Calculated properties

According to r2SCAN meta-GGA, hexagonal sodium monosulfide (P6₃/mmc, no. 194) has a bulk modulus of 31 GPa. Experiment gives Na2S (antifluorite, Fm-3m) a bulk modulus of 49.4 GPa.
According to EAM (force field), CoPtNi2 (C2/m) has a bulk modulus of 200 GPa.
At the DFT (PBEsol) level, Al2AsSb (P3m1) shows a bulk modulus of 61 GPa.
According to MACE-MPA-0 (machine-learned potential), SbSi2TaO8 (I-4m2) has a bulk modulus of 195 GPa.
According to DFT (PBEsol), cubic Be₂CrCo (Fm3̄m, no. 225) has a bulk modulus of 169 GPa.
According to PET-OMat-S (machine-learned potential), monoclinic ordered W₀.₂₅Mo₀.₇₅N (P2/m, no. 10) has a bulk modulus of 347 GPa.
According to optB88-vdW, tetragonal BaSnO₂ (P4mm, no. 99) has a bulk modulus of 53 GPa.
According to PET-OMat-S (machine-learned potential), RuCoNiSi6 (P3m1) has a bulk modulus of 151 GPa.
At the PET-MAD-S 1.6 (machine-learned potential) level, cubic Y₃InN₄ (Pm3̄m, no. 221) (in the Sc₃InN₄ lattice) shows a bulk modulus of 344 GPa.
At the PET-OMat-S (machine-learned potential) level, orthorhombic Ag₃Cu₃Sn₂ (Pmm2, no. 25) shows a bulk modulus of 85 GPa.
At the SevenNet-0 (machine-learned potential) level, rhombohedral Ba₂F₃Cl (R3m, no. 160) shows a bulk modulus of 34 GPa.
According to MACE-MPA-0 (machine-learned potential), monoclinic cadmium metastannate (Cm, no. 8) has a bulk modulus of 132 GPa. Measurements on CdSnO3 (phase not stated) find a bulk modulus of 185 GPa.
At the PET-MAD-S 1.6 (machine-learned potential) level, rhombohedral ordered In₀.₂Ga₀.₄Al₀.₄As (R3m, no. 160) shows a bulk modulus of 63 GPa.
According to PET-OMat-S (machine-learned potential), cubic LiPd₂Sb (Fm3̄m, no. 225) has a bulk modulus of 100 GPa.
At the DFT-LDA level, trigonal B₂NAs (P3m1, no. 156) shows a bulk modulus of 201 GPa.
According to PET-OMat-S (machine-learned potential), cubic Na₂TlIn (F4̄3m, no. 216) has a bulk modulus of 16 GPa.
At the MACE-MPA-0 (machine-learned potential) level, SrSi2 (R-3m) shows a bulk modulus of 64 GPa. Measurements on SrSi2 (SrSi2 type, P4332) find a bulk modulus of 50.3 GPa.
At the SevenNet-0 (machine-learned potential) level, tetragonal Pb₃GeSe₄ (P4/mmm, no. 123) shows a bulk modulus of 44 GPa.
At the DFT (PBE) level, orthorhombic hafnium germanate (Cmmm, no. 65) shows a bulk modulus of 196 GPa. Measurements on HfGeO4 (I41/a) find a bulk modulus of 242 GPa.
At the r2SCAN+rVV10 level, cubic palladium (Fm3̄m, no. 225) shows a bulk modulus of 196 GPa. In experiments on it, the bulk modulus is 187 GPa (fcc).
At the PET-OMat-S (machine-learned potential) level, RuCoNi2Si8 (P2/m) shows a bulk modulus of 160 GPa.
At the PET-MAD-S 1.6+D3(BJ) (machine-learned potential) level, RbYF4 (R-3m) shows a bulk modulus of 58 GPa.
According to MACE-MPA-0 (machine-learned potential), monoclinic Ta₅NbN₃ (Cm, no. 8) has a bulk modulus of 298 GPa.
At the SevenNet-l3i5 (machine-learned potential) level, cubic IrAl (Pm3̄m, no. 221) (in the CoAl lattice) shows a bulk modulus of 510 GPa.
At the PET-OMAD-S (machine-learned potential) level, orthorhombic ordered AgIn₀.₅Ga₀.₅Te₂ (Fmm2, no. 42) shows a bulk modulus of 45 GPa.
According to PBE+D3(BJ), rhombohedral InSbSe₂Te (R3m, no. 160) has a bulk modulus of 38 GPa.
At the PET-OMat-S (machine-learned potential) level, V2SiGe3 (Amm2) shows a bulk modulus of 141 GPa.
According to SevenNet-l3i5 (machine-learned potential), cubic Ge₃Sb₄ (I4̄3d, no. 220) has a bulk modulus of 9 GPa.
According to PET-OMat-S (machine-learned potential), rhombohedral Ta₃CP₂ (R32, no. 155) has a bulk modulus of 221 GPa.
At the PET-OMAD-S (machine-learned potential) level, Hf3ZrTiN5 (Imm2) shows a bulk modulus of 246 GPa.
At the PET-OMat-S (machine-learned potential) level, La3AlGe (Pm-3m) shows a bulk modulus of 35 GPa.
At the SevenNet-l3i5 (machine-learned potential) level, cubic Cu₃Si₄O₁₂ (Im3̄, no. 204) shows a bulk modulus of 224 GPa.